{"formula": "MgTa2O6 (magnesium tantalate)", "sg": "Amm2, no. 38", "xc": "r2SCAN", "remark": "without LO-TO splitting", "maximum zone-center phonon frequency (no LO-TO splitting) [cm-1]": 975}
{"formula": "ordered Mo0.25W0.75", "sg": "Immm, no. 71", "case": "(010) biaxial strain, ε = +1%", "xc": "SCAN+rVV10", "theoretical bandgap energy [eV]": 0.00}
{"formula": "KAg2SbSe4", "sg": "I-42m", "case": "+0.5% biaxial strain in the (100) plane", "xc": "HISS", "theoretical lowest direct bandgap [eV]": 2.261, "elastic strain energy [meV/atom]": 0.121, "mean in-plane normal stress in the tension-positive convention [GPa]": 0.110}
{"formula": "Mg2RuH6", "sg": "Fm-3m, no. 225", "xc": "LDA", "electron effective mass [m_0]": 0.70}
{"formula": "Pd6AgAu3In2", "sg": "Cm", "xc": "r2SCAN", "Debye temperature from elastic constants [K]": 245.4}
{"formula": "Li2HgSiTe4", "sg": "I-42m, no. 121", "xc": "r2SCAN", "heat of formation [eV/atom]": -0.54}
{"formula": "BaSc2S2Se2", "sg": "Cccm, no. 66", "xc": "PET-OMAD-S (machine-learned potential)", "heat of formation [eV/atom]": -1.77}
{"formula": "AlLaPt", "sg": "P4/nmm, no. 129", "xc": "r2SCAN", "intrinsic resistivity at 300 K [micro-ohm cm]": 30.3}
{"formula": "Al4NP3", "sg": "P3m1", "xc": "r2SCAN+rVV10", "heat of formation [eV/atom]": -0.71}
{"formula": "Al6P2AsSb3", "sg": "P3m1, no. 156", "xc": "HISS", "theoretical lowest direct bandgap [eV]": 1.267, "hole conductivity effective mass (directional harmonic mean) [m_0]": 0.295}
{"formula": "Zr2O", "sg": "P-3m1, no. 164", "xc": "HISS", "remark": "without LO-TO splitting", "maximum zone-center phonon frequency (no LO-TO splitting) [cm-1]": 431}
{"formula": "Zn3WN4", "sg": "I-42m, no. 121", "xc": "HSE06", "theoretical lowest direct bandgap [eV]": 3.528}